Calculated properties

r²SCAN+rVV10 gives a surface Cl atom (bonded to Zn of the adsorbate; 2.7 Å above the adsorbate-free surface's top heavy atom) beside reacted ZnMe2 (split into CH3ClZn (with Cl from the slab, with no bond to the surface) and CH3 (on Si)) on Cl-terminated Si(100)-(2×1) (one Cl per dimer atom) (areal coverage of 0.85 per square nanometer) (remark: other products may be lower) a length of the Cl-Zn bond to the adsorbed species of 2.09 angstrom.